DFT results

According to scalar-relativistic CCSD(T), the oxygen–molybdenum neutral-atom pair in isolation (ΔE = E_pair − ΣE_atom, lowest electronic state identified) (remark: not checked against measurements) has a two-body interaction energy at 1.3 Å separation of 0.902 eV, a two-body interaction energy at 1.4 Å separation of -2.681 eV and a two-body interaction energy at 1.5 Å separation of -4.217 eV.
At the ωB97M-V//r²SCAN+rVV10 level, atomic H adsorbed on amorphous Al2O3 with 7.2 F per nm² (surface coverage 0.90 /nm²) (remark: not checked against measurements; one small patch, and a learned potential made the glass; the surface is metastable, as it has a lower form) shows a binding energy to the surface (negative if bound) of -0.55 eV and an energy of adsorption from half an isolated H2 molecule of 1.81 eV.
At the DFT-r2SCAN level, an O vacancy near the interface of SiO2 on the polar faces of GaN (amorphous SiO2 on GaN(0001) (Ga face), interface no. 1, 1.2 Å from the interface into the SiO2, nearest neighbours 1 Ga + 1 Si) (remark: one site in one model; shallow levels aren't counted) shows a stable charge state at the VBM of GaN of 2 e and a lowest-energy charge state with the Fermi level at the GaN CBM of 0.00 e.
According to HSE06 ΔSCF on r²SCAN+rVV10 geometries, a Si atom (in C2H6ClSi; bonded to 2 C and Cl, and to N of the surface) of the adsorbed product of the step N-H* + SiMe3Cl → N-SiMe2Cl* + CH4 on Si3N4(0001) (β phase, NH2: 6.0 nm⁻², NH: 6.0 nm⁻²) (at a coverage of 0.67/nm²) (remark: not checked against measurements; the product may have lower forms) has a Si 2p3/2 binding energy shift relative to Si bonded to 3 C and one Cl in gas-phase SiMe3Cl of -1.42 eV.
According to DFT-PBEsol, wurtzite AlN with 16.7% Ca and 16.7% Hf on the cation sublattice (zero pressure, single Al32Ca8Hf8N48 SQS realization, uniform (no nucleation or domain walls) switching through the layered hexagonal structure) (remark: the same calculation in r2SCAN+rVV10 missed its lab check; real films switch at far lower fields) has an ideal coercive field from the steepest point of the switching energy profile, forward of 16.3 MV/cm and a backward intrinsic coercive field (maximum-slope estimate from the switching path) of 15.3 MV/cm.
At the harmonic transition-state theory on optB88-vdW//rev-vdW-DF2 level, cyclo[C(CH(CH3)2)CHCC(CH3)(O)CHCH]* + O* → cyclo[C(CH(CH2)(CH3))CHCC(CH3)(O)CHCH]* + OH* on Ru(10-15) (remark: the same calculation in rev-vdW-DF2 missed its lab check on barriers) shows a log10 of the forward rate coefficient in s⁻¹ per surface site at 200 °C, for unit coverages of the reactants of -1.6, a log10 of the forward rate coefficient in s⁻¹ per surface site at 300 °C, for unit coverages of the reactants of 0.8, a log10 of the forward rate coefficient in s⁻¹ per surface site at 400 °C, for unit coverages of the reactants of 2.6 and a log10 of the reverse reaction rate per site in s⁻¹ at unit coverages and 300 °C of 0.7.
According to LC-ωPBE-D3(BJ)/SMD//B3LYP-D4, the aqueous cleavage of the Si-O bond of Si(OSiH3)F2-OSiH3 (a cluster model of SiO2) by HF2⁻ (3 further explicit waters, etchant at 1 mol/L, associative path) (remark: this method missed its lab check; in ωB97M-V/SMD it lies below a neighboring minimum, so is no barrier from that side) has a Gibbs energy of activation Δ‡G for TS1 measured from the isolated reactants (formation of the Si-F bond, 25 °C) of 32.8 kJ mol⁻¹.
At the rev-vdW-DF2//r²SCAN+rVV10 level, the reaction Si-H* + B2H6 → Si-B2H5* + H2 on H-terminated Si(110) (one H per top-layer Si atom) (surface cell area 1.25 nm²) (remark: r2SCAN+rVV10 missed its lab check on barriers; a lower path may exist) shows a ΔE‡ (from the adsorbed state) of 1.68 eV and a transition-state level, with the zero of energy at the separated reactants of 1.49 eV.
According to HSE06 ΔSCF on r²SCAN+rVV10 geometries, a Hf atom (in Cl2HHfO2; bonded to 2 O and 2 Cl, and to 2 O of the surface) of the adsorbed product of the step O-HfCl3* + H2O2 → O-HfCl2(OOH)* + HCl (earlier: HfCl4 binds at O-H and loses Cl as HCl) on silanol-terminated SiO2 (α-cristobalite, (101) face) with 4.9 single ≡Si–OH sites per nm² (at a coverage of 0.61/nm²) (remark: not checked against measurements; the product may have lower forms; less sure for a transition metal in a compound) has a Hf 4f7/2 binding energy shift relative to Hf bonded to 4 Cl in gas-phase HfCl4 of -1.00 eV.
According to r²SCAN+rVV10, wurtzite AlN with Gd replacing Al at the 180° domain wall on (10-10) (inversion boundary IDB* with zigzag structure, defect with q = 0, periodic wall area 93 Å² per defect, wall moved without bending) (remark: not checked against measurements) has an energy barrier for the DW to step through the point defect, easy direction of motion of 3.313 eV, an energy barrier for the domain wall to step through the defect in the harder direction of 3.420 eV, a highest overall energy barrier for domain-wall motion past the defect in the easier direction of 3.417 eV, an Ea for domain-wall motion past the defect (overall, hard direction) of 3.453 eV and a domain-wall motion barrier without the defect, for the same wall area of 3.109 eV.
According to DFT-r2SCAN, an In atom (neighbours O at 2.15, 2.20, 2.20 and 2.30 Å; nearest metal Zn at 2.64 Å; 3.83 Å from the defect) with the most spin in its sphere at an O vacancy (charge +1; the missing O was bonded to 3 In and 1 Zn; nearest metals In at 2.3 Å, In at 2.4 Å, Zn at 2.5 Å, In at 2.8 Å and Ga at 3.0 Å) in amorphous indium gallium zinc oxide with an atomic ratio of In:Ga:Zn = 2:1:3 (remark: not checked against measurements; a learned potential made the glass; this method's Ga and In couplings were 30 to 70% too small in two measured radicals; the isotropic part lacks core polarization; this form is never the stable one in HSE06) has a ¹¹⁵In Fermi contact hyperfine coupling of 4747 MHz, an A_min(¹¹⁵In) (hyperfine principal value of smallest magnitude) of 4644 MHz, a ¹¹⁵In hyperfine interaction along the principal axis of second-strongest coupling of 4646 MHz and an A_max(¹¹⁵In) (hyperfine principal value of largest magnitude) of 4952 MHz.
According to HSE06 on r²SCAN geometries, an O atom (bonded to 3 In and 1 Zn; 3.06 Å from the defect) at an O vacancy holding one H (charge -1; as H on metal; the missing O was bonded to 3 In; nearest metals In at 2.1 Å, In at 2.1 Å, In at 2.2 Å, Ga at 3.3 Å and In at 3.3 Å) in amorphous indium gallium zinc oxide with an atomic ratio of In:Ga:Zn = 2:1:2 (remark: such values missed their lab check; a learned potential made the glass; metals trap two of the electrons, and in HSE06 such forms are almost never as stable as charge +1) has a ¹⁷O quadrupolar coupling constant C_Q of 1.96 MHz.